| Compound | Case | Functional | Remark | Result |
|---|---|---|---|---|
| CH2CHOH adsorbed on Ir(111) | - | rev-vdW-DF2 | - | ZPE change on adsorption 0.05 eV; total net Bader charge summed over the adsorbate atoms -0.12 e; work function change upon adsorption at one adsorbate per 1.03 nm² -0.67 eV; top harmonic vibrational frequency of the adsorbed species 3437 1/cm |
| CH3C(O)CHCO on the (111) surface of copper | - | rev-vdW-DF2 | - | ZPE change on adsorption 0.02 eV; total net Bader charge summed over the adsorbate atoms -0.89 e; work function change upon adsorption at one adsorbate per 0.9 nm² -0.46 eV; top harmonic vibrational frequency of the adsorbed species 3053 1/cm |
| SiI3N(CH3)2/TiSi2(021) adsorption system (C49 phase, Si outermost layer, axes ordered a < c < b) | - | rev-vdW-DF2 | some starts fell apart, so it may be short-lived | ZPE change on adsorption 0.01 eV; total net Bader charge summed over the adsorbate atoms -0.22 e; work function change upon adsorption at one adsorbate per 1.36 nm² -0.31 eV; top harmonic vibrational frequency of the adsorbed species 3033 1/cm |
| NH3 adsorbed on Ni/Si-terminated NiSi(111) | - | rev-vdW-DF2 | - | ZPE change on adsorption 0.11 eV; total net Bader charge summed over the adsorbate atoms 0.00 e; work function change upon adsorption at one adsorbate per 1.16 nm² -0.96 eV; top harmonic vibrational frequency of the adsorbed species 3412 1/cm |
| surface-bound IrCl3 on IrSi (011) in the b < a < c axis setting, Si-terminated | - | rev-vdW-DF2 | a bond is so stretched that an adsorbate may be little more than its pieces; some starts fell apart, so it may be short-lived | ZPE change on adsorption 0.02 eV; total net Bader charge summed over the adsorbate atoms -1.62 e; work function change upon adsorption at one adsorbate per 1.57 nm² 0.38 eV; top harmonic vibrational frequency of the adsorbed species 339 1/cm |
| SiH3OC(CH3)(CHC(CH3)(O)) adsorbed on Mo(110) | - | rev-vdW-DF2 | a lower, chelated state may have been missed; some starts fell apart, so it may be short-lived | ZPE change on adsorption -0.12 eV; total net Bader charge summed over the adsorbate atoms -1.68 e; work function change upon adsorption at one adsorbate per 1.12 nm² -0.29 eV; top harmonic vibrational frequency of the adsorbed species 3016 1/cm |
| cyclo[C(CH2CH3)CH2CH2CH2CH2CH] adsorbed on Ru(10-11) | - | rev-vdW-DF2 | - | ZPE change on adsorption -0.1 eV; total net Bader charge summed over the adsorbate atoms -0.23 e; work function change upon adsorption at one adsorbate per 0.93 nm² -1.31 eV; top harmonic vibrational frequency of the adsorbed species 3011 1/cm |
| AlCl3 adspecies on the Al termination of CuAl2(001) (theta phase) | - | rev-vdW-DF2 | - | ZPE change on adsorption 0.01 eV; total net Bader charge summed over the adsorbate atoms -1.27 e; work function change upon adsorption at one adsorbate per 1.46 nm² 0.70 eV; top harmonic vibrational frequency of the adsorbed species 507 1/cm |
| RhI3 adsorbed on Si-terminated MnP-type RhSi(011) (axes b < a < c) | - | rev-vdW-DF2 | - | ZPE change on adsorption 0.02 eV; total net Bader charge summed over the adsorbate atoms -0.67 e; work function change upon adsorption at one adsorbate per 1.58 nm² 0.41 eV; top harmonic vibrational frequency of the adsorbed species 242 1/cm |
| cyclo[CH(SiH3)CHCHCHCH]/Mo3Si(110) adsorption system (Si-terminated surface) | - | rev-vdW-DF2 | - | ZPE change on adsorption -0.02 eV; total net Bader charge summed over the adsorbate atoms -0.94 e; work function change upon adsorption at one adsorbate per 1.35 nm² -0.38 eV; top harmonic vibrational frequency of the adsorbed species 3109 1/cm |
| CH3CCH adsorbed on the (110) facet of Mo5Si3 with Si as the terminating layer | - | rev-vdW-DF2 | - | ZPE change on adsorption 0.09 eV; total net Bader charge summed over the adsorbate atoms -1.49 e; work function change upon adsorption at one adsorbate per 1.01 nm² -0.50 eV; top harmonic vibrational frequency of the adsorbed species 3019 1/cm |
| cyclo[CH(SiI3)CHCHCHCH] adsorbate on Ni-terminated Ni2Si(100) in the δ phase (setting with b < a < c) | - | rev-vdW-DF2 | - | ZPE change on adsorption -0.01 eV; total net Bader charge summed over the adsorbate atoms -0.25 e; work function change upon adsorption at one adsorbate per 1.05 nm² -0.78 eV; top harmonic vibrational frequency of the adsorbed species 3102 1/cm |
| CH3CH(CH3)OH adsorbed on W(110) | - | rev-vdW-DF2 | - | ZPE change on adsorption 0.02 eV; total net Bader charge summed over the adsorbate atoms -0.02 e; work function change upon adsorption at one adsorbate per 1.14 nm² -0.93 eV; top harmonic vibrational frequency of the adsorbed species 3497 1/cm |
| Al(CH3CH(CH2)CH3)2F adsorbed on Al-terminated Al3Ti(110) | - | rev-vdW-DF2 | some starts fell apart, so it may be short-lived | ZPE change on adsorption -0.02 eV; total net Bader charge summed over the adsorbate atoms -0.97 e; work function change upon adsorption at one adsorbate per 1.87 nm² -0.11 eV; top harmonic vibrational frequency of the adsorbed species 3026 1/cm |
| N2/TiSi(210) adsorption system (Si-terminated surface, crystal axes chosen so that b < c < a) | - | rev-vdW-DF2 | - | ZPE change on adsorption 0.05 eV; total net Bader charge summed over the adsorbate atoms -0.23 e; work function change upon adsorption at one adsorbate per 0.97 nm² 0.08 eV; top harmonic vibrational frequency of the adsorbed species 2169 1/cm |
| NO adsorbed on the (010) surface of ScSi with mixed Sc/Si termination (lattice parameters c < a < b) | - | rev-vdW-DF2 | - | ZPE change on adsorption 0.01 eV; total net Bader charge summed over the adsorbate atoms -2.16 e; work function change upon adsorption at one adsorbate per 1.16 nm² 0.28 eV; top harmonic vibrational frequency of the adsorbed species 573 1/cm |
| Si-terminated hexagonal MoSi2(10-11) with adsorbed HCN | - | rev-vdW-DF2 | - | ZPE change on adsorption 0.11 eV; total net Bader charge summed over the adsorbate atoms -2.16 e; work function change upon adsorption at one adsorbate per 1.07 nm² -0.16 eV; top harmonic vibrational frequency of the adsorbed species 3020 1/cm |
| surface-bound PF3 on PtSi (011) in the b < a < c axis setting, Si-terminated | - | rev-vdW-DF2 | - | ZPE change on adsorption 0.05 eV; total net Bader charge summed over the adsorbate atoms 0.10 e; work function change upon adsorption at one adsorbate per 1.58 nm² -0.05 eV; top harmonic vibrational frequency of the adsorbed species 845 1/cm |
| HN(CH3)2 on Si-terminated tetragonal WSi2(112) | - | rev-vdW-DF2 | - | ZPE change on adsorption 0.08 eV; total net Bader charge summed over the adsorbate atoms 0.00 e; work function change upon adsorption at one adsorbate per 1.24 nm² -1.11 eV; top harmonic vibrational frequency of the adsorbed species 3306 1/cm |
| O2 adsorbed at the Al-terminated γ-TiAl(110) surface | - | rev-vdW-DF2 | a stray imaginary mode, so a lower structure may lie near; some starts fell apart, so it may be short-lived | ZPE change on adsorption 0.03 eV; work function change upon adsorption at one adsorbate per 1.37 nm² 0.69 eV; top harmonic vibrational frequency of the adsorbed species 773 1/cm |
| CH3C(CH2)CH3 on the (111) surface of rhodium | - | rev-vdW-DF2 | - | ZPE change on adsorption -0.04 eV; total net Bader charge summed over the adsorbate atoms -0.09 e; work function change upon adsorption at one adsorbate per 1.01 nm² -0.85 eV; top harmonic vibrational frequency of the adsorbed species 2971 1/cm |
| CH3NC(CH3)NCH2 on the (111) surface of nickel | - | rev-vdW-DF2 | - | ZPE change on adsorption 0.04 eV; total net Bader charge summed over the adsorbate atoms -0.51 e; work function change upon adsorption at one adsorbate per 0.85 nm² -1.53 eV; top harmonic vibrational frequency of the adsorbed species 3070 1/cm |
| Co(iPr-dad)2 adsorbed on Al/Co-terminated CoAl(110) | iPr-dad: 1,4-diisopropyl-1,4-diazabutadiene | rev-vdW-DF2 | - | ZPE change on adsorption -0.05 eV; total net Bader charge summed over the adsorbate atoms -0.89 e; work function change upon adsorption at one adsorbate per 1.6 nm² -1.51 eV; top harmonic vibrational frequency of the adsorbed species 3087 1/cm |
| Zn(C2H5)(acac)(ads) on Co(0001) | acac: acetylacetonate | rev-vdW-DF2 | a bond is so stretched that an adsorbate may be little more than its pieces; some starts fell apart, so it may be short-lived | ZPE change on adsorption -0.1 eV; total net Bader charge summed over the adsorbate atoms -0.86 e; work function change upon adsorption at one adsorbate per 1.33 nm² -0.71 eV; top harmonic vibrational frequency of the adsorbed species 3054 1/cm |
| Ti(N(CH3)2)2Cl2 adsorbed on N/Ti-terminated TiN(100) | - | rev-vdW-DF2 | - | ZPE change on adsorption 0.09 eV; total net Bader charge summed over the adsorbate atoms -0.78 e; work function change upon adsorption at one adsorbate per 1.07 nm² 0.36 eV; top harmonic vibrational frequency of the adsorbed species 3070 1/cm |
| cyclo[C(CH2CH3)(SiH3)CHCHCHCH] on Ru/Si-terminated CsCl-type RuSi(110) | - | rev-vdW-DF2 | - | ZPE change on adsorption -0.03 eV; total net Bader charge summed over the adsorbate atoms -0.18 e; work function change upon adsorption at one adsorbate per 0.97 nm² -1.06 eV; top harmonic vibrational frequency of the adsorbed species 3099 1/cm |
| NbF5 adsorbed on Si-terminated NbSi2(10-12) | - | rev-vdW-DF2 | - | ZPE change on adsorption 0 eV; total net Bader charge summed over the adsorbate atoms -2.00 e; work function change upon adsorption at one adsorbate per 1.53 nm² 0.15 eV; top harmonic vibrational frequency of the adsorbed species 611 1/cm |
| AlH2Cp adsorbed on Al/Rh-terminated RhAl(110) | - | rev-vdW-DF2 | some starts fell apart, so it may be short-lived | ZPE change on adsorption -0.01 eV; total net Bader charge summed over the adsorbate atoms -0.01 e; work function change upon adsorption at one adsorbate per 1.01 nm² -0.66 eV; top harmonic vibrational frequency of the adsorbed species 3091 1/cm |
| CH3NH2 adsorbed on the Mo/N-terminated (001) surface of β-Mo2N | - | rev-vdW-DF2 | - | ZPE change on adsorption 0.09 eV; total net Bader charge summed over the adsorbate atoms 0.05 e; work function change upon adsorption at one adsorbate per 1.08 nm² -0.70 eV; top harmonic vibrational frequency of the adsorbed species 3382 1/cm |
| AlH2Cp adsorbed on Al-terminated Al3Ta(110) | - | rev-vdW-DF2 | - | ZPE change on adsorption 0.04 eV; total net Bader charge summed over the adsorbate atoms -1.00 e; work function change upon adsorption at one adsorbate per 1.4 nm² -0.32 eV; top harmonic vibrational frequency of the adsorbed species 3129 1/cm |
| Ta(N(CH3)2)5 adsorbed on N-terminated ε-TaN(10-11) | - | rev-vdW-DF2 | some starts fell apart, so it may be short-lived | ZPE change on adsorption 0.1 eV; total net Bader charge summed over the adsorbate atoms -0.23 e; work function change upon adsorption at one adsorbate per 1.96 nm² -0.85 eV; top harmonic vibrational frequency of the adsorbed species 3096 1/cm |
| atomic Cl adsorbed on Hf/N-terminated HfN(100) | - | rev-vdW-DF2 | the program warned about an electronic state | ZPE change on adsorption 0.03 eV; total net Bader charge summed over the adsorbate atoms -0.73 e; work function change upon adsorption at one adsorbate per 1.03 nm² 0.71 eV; top harmonic vibrational frequency of the adsorbed species 267 1/cm |